Computed values

initially bare Mo(100), then modified (added N: 5.1 per nm²), recoil ejection of Mo from the surface, kick along the outward normal to the Mo atom, which has 9 Mo-Mo and 2 Mo-N bonds to the surface and lies 0.44 Å below the highest atom, 0.79 nm² cell at 0 K, one trajectory after a recoil of 7.589 eV / r²SCAN molecular dynamics / kinetic energy of the Mo along the normal (at 188.15 fs): 0.34 eV / kinetic energy of the Mo along the normal (at 261.13 fs): 0.17 eV